Computed values

r2SCAN+SOC gives a (110) slab of tetragonal Al2RhRu2Nb in #99 (6.5 Å thick layer) an electronic DOS in a window of about ±0.2 eV centered on the Fermi energy of 0.672 states/eV per atom.
r2SCAN meta-GGA gives a (110) surface slab of ZnTi2Zr3 (film thickness ~9 Å) an electronic DOS in a window of about ±0.2 eV centered on the Fermi energy of 1.401 states/eV per atom.